HSE06 run on O on N's site in a stack of amorphous HfO2 between TiN(111) electrodes with 5.2 more O per nm², 3.6 Å inside the electrode from interface 1, at a site bonded to 6 Ti, 8.6×10¹³ per cm² (remark: one site in one model; run without spin) finished: Bader charge on O = -1.48 e